DFT results

When Mn2(PO4)(OH)·5H2O in P1, triclinic is calculated with r2SCAN+U+rVV10, the density is 2.52 g/cm³ and the energy above competing phases is 60 meV/atom.
When Zn14Ag3Ca2 in R3m, rhombohedral is calculated with DFT-r2SCAN, the density is 7.02 g/cm³, the cohesive energy is 1.95 eV/atom and the states at Fermi level is 0.30 per eV per atom.
When NiLiF4 in Cmm2, orthorhombic is calculated with r2SCAN+U, the density is 3.82 g/cm³ and the energy above competing phases is 23 meV/atom.
When SnAg2BaS4 (I222) is measured, the density is 5.003 g/cm³ (orthorhombic, single crystal, X-ray density). When SnAg2BaS4 in I222, orthorhombic is calculated with DFT-r2SCAN, the density is 4.90 g/cm³, the energy above competing phases is -45 meV/atom and the cohesive energy is 3.77 eV/atom.
We ran DFT-PBE on PdRb3H3 in P4/mmm, tetragonal and found that its density is 3.34 g/cm³, its energy above competing phases is 48 meV/atom and its cohesive energy is 2.01 eV/atom.
Experimentally, Tl2SiS3 (triclinic, P-1) has a density of 5.62 g/cm³ (experimental density). We ran DFT-PBE on Tl2SiS3 in P-1, triclinic and found that its density is 4.60 g/cm³, its energy above competing phases is -24 meV/atom and its cohesive energy is 3.56 eV/atom.
We ran r2SCAN+U on Mn3O8H4 in R3m, rhombohedral and found that its density is 3.71 g/cm³ and its energy above competing phases is 112 meV/atom.
When KNaCo2O4 in I-4 is calculated with r2SCAN+U, the density is 3.66 g/cm³ and the energy above competing phases is 90 meV/atom.